[HSE06+D3(BJ)] trigonal MoBr6 in P-31m, at 3 GPa: computed direct gap Eg,dir = 0.454 eV